Computed values

Crystal  Space group  System  Theory  Remark  Result
RbZr2(PO4)3  R-3c  interstitial Zr  HSE06  further charges may be stable  (+/0) defect level above the top of the valence band 6.12 eV; (+/0) defect level below the bottom of the conduction band 0.21 eV
Bi3In5S12  C2/m  Mg_{In}, Wyckoff position 2c at (0, 0, 0.5)  HSE06  -  (+/-) defect level above the top of the valence band 0.17 eV; (+/-) defect level below the bottom of the conduction band 1.92 eV
InSbS3  Pnma  In_{i}  HSE06  -  (3+/+) defect level above the top of the valence band 1.45 eV; (3+/+) defect level below the bottom of the conduction band 0.69 eV
B1 rubidium hydride  -  H_{i}  r²SCAN+rVV10 with HSE06 band edges  -  (+/-) defect level above the top of the valence band 2.65 eV; (+/-) defect level below the bottom of the conduction band 1.26 eV
Ag2MgGeO4  I-4  Sr_{Ag}, Wyckoff position 2c at (0, 0.5, 0.25)  HSE06  further charges may be stable  (+/0) defect level above the top of the valence band 1.93 eV; (+/0) defect level below the bottom of the conduction band 0.05 eV
CdInPS  R3m  H_{i}  r²SCAN+rVV10 with HSE06 band edges  further charges may be stable  (+/-) defect level above the top of the valence band 1.55 eV; (+/-) defect level below the bottom of the conduction band 0.03 eV
Na3SbO3  I-43m  Na_{Sb}  HSE06  -  (0/-) defect level above the top of the valence band 1.55 eV; (0/-) defect level below the bottom of the conduction band 2.53 eV; (-/2-) defect level above the top of the valence band 2.00 eV; (-/2-) defect level below the bottom of the conduction band 2.09 eV
SrTiSiO5  C2/c  N_{O}, Wyckoff position 8f (0.19, 0.43, 0.9)  r²SCAN with HSE06 band edges  further charges may be stable  (3+/2+) defect level above the top of the valence band 1.03 eV; (3+/2+) defect level below the bottom of the conduction band 3.49 eV; (2+/-) defect level above the top of the valence band 2.19 eV; (2+/-) defect level below the bottom of the conduction band 2.33 eV
wurtz-stannite Cu2CdSiSe4  -  F_{Se}, 4b position, fractional coordinates 0.23, 0.16, 0.64  HSE06  further charges may be stable  (+/0) defect level above the top of the valence band 1.55 eV; (+/0) defect level below the bottom of the conduction band 0.02 eV
Sr3TeS2  Immm  V_{Te}  DD-RSH-CAM  further charges may be stable  (2+/+) defect level above the top of the valence band 1.48 eV; (2+/+) defect level below the bottom of the conduction band 1.78 eV; (+/0) defect level above the top of the valence band 2.56 eV; (+/0) defect level below the bottom of the conduction band 0.71 eV
luzonite-type In0.25Ga0.75As  -  O_{As}  r²SCAN+rVV10 with HSE06 band edges  -  (+/-) defect level above the top of the valence band 0.69 eV; (+/-) defect level below the bottom of the conduction band 0.31 eV
Ga2SbP  I-42d  Ga vacancy  r²SCAN with HSE06 band edges  -  (+/-) defect level above the top of the valence band 0.40 eV; (+/-) defect level below the bottom of the conduction band 1.20 eV; (-/2-) defect level above the top of the valence band 0.60 eV; (-/2-) defect level below the bottom of the conduction band 0.99 eV; (2-/3-) defect level above the top of the valence band 0.75 eV; (2-/3-) defect level below the bottom of the conduction band 0.85 eV
double perovskite strontium aluminum niobate  -  vanadium substituting for niobium  r²SCAN with HSE06 band edges  -  (+/0) defect level above the top of the valence band 0.60 eV; (+/0) defect level below the bottom of the conduction band 3.91 eV; (0/-) defect level above the top of the valence band 2.75 eV; (0/-) defect level below the bottom of the conduction band 1.76 eV; (-/2-) defect level above the top of the valence band 3.59 eV; (-/2-) defect level below the bottom of the conduction band 0.93 eV
alpha-Al2O3  R-3c  Mg on Al's site next to Ti on Al's site  r2SCAN  -  (0/-) defect level above the top of the valence band 4.09 eV; (-/2-) defect level above the top of the valence band 6.10 eV
Hf3Ni4Bi4  I-42m  V_{Hf}, Wyckoff 4d, x = 0, y = 0.5, z = 0.25  r²SCAN with HSE06 band edges  further charges may be stable  (-/3-) defect level above the top of the valence band 0.33 eV; (-/3-) defect level below the bottom of the conduction band 0.23 eV; (3-/4-) defect level above the top of the valence band 0.48 eV; (3-/4-) defect level below the bottom of the conduction band 0.08 eV
BaTb2S4  Pnma  F on S's site, site 4c at 0.48 0.25 0.28  r²SCAN+rVV10 with HSE06 band edges  4f levels left out  (+/0) defect level above the top of the valence band 2.55 eV; (+/0) defect level below the bottom of the conduction band 0.03 eV